DFT results

uranium cobalt boride U2Co5B4 (Fmmm, no. 69), compare: mixture by PBE against the same mixture => E(compound) − E(competing-phase mixture) in DFT-PBE 57 meV per atom